Ru$_3$Tc/a-ZrO$_2$ gate stack / r²SCAN with HSE06 band edges (remark: a learned potential made the glass; doubtful) / hole barrier 3.53 eV
gallium oxide (0001) (corundum structure)/nickel(111) interface / r²SCAN+rVV10 (remark: this method failed a lab check: a work of adhesion's change between two substrates) / work of separation 1.45 J/m² / work of adhesion (at most twice the metal's surface energy) 1.45 J/m² / contact angle 114 degrees
intermetallic Ti$_6$AlSn (P2$_1$/m, no. 11), non-spin-polarized / DFT-r2SCAN / volume 17.2 Å³ per atom
SrZrO3/LaScO3 on LaScO3(001) / a dielectric-dependent hybrid + spin-orbit coupling (remark: this method failed a lab check: barrier for electrons) / electron barrier from the first layer into the second 0.803 eV
holmium arsenide (100)/indium antimonide (100) stack / r²SCAN+rVV10 (remark: this method failed a lab check: work of separation) / work of separation 0.638 J/m²
I-42d AgInTe2(001) on F-43m CdTe(100), fit 2 / r²SCAN+rVV10 / work of separation 1.37 J/m² / shortest distance across 2.79 Å / interface dipole -0.134 eV
bismuth oxychloride/MoSeTe van der Waals heterostructure / r²SCAN+rVV10 with HSE06 band edges (remark: this method failed a lab check: barrier for holes) / hole barrier from the lower sheet into the upper 3.20 eV
CaI2 on CdPSe3 / HSE06 with r²SCAN's spin-orbit shift / theoretical lower sheet's gap 2.37 eV / theoretical upper sheet's gap 4.65 eV
copper germanide (001)/ferric oxide (0001) stack / r²SCAN+rVV10 with HSE06 band edges (remark: this method failed a lab check: a barrier's change between two metals on one substrate) / electron barrier 1.08 eV / hole barrier 2.36 eV
Pm-3m FeCo(110) on Pm-3m ZrIr3(110) / r²SCAN+rVV10 / work of separation 5.19 J/m² / shortest distance across 2.45 Å / contact potential 0.313 eV
SrTl(100)/rhombohedral germanium telluride (11$\bar{2}$0) stack / r²SCAN+rVV10 / shortest distance across 2.65 Å / interface dipole -1.96 eV
Zn0.1875Cd0.8125Se/Hg0.375Cd0.125Mg0.5S0.625Se0.375 on Zn0.125Cd0.875Se(001) / HSE06 + spin-orbit coupling / electron barrier from the first layer into the second 0.0529 eV / hole barrier from the first layer into the second 0.305 eV / theoretical first layer's gap 1.48 eV / theoretical second layer's gap 1.84 eV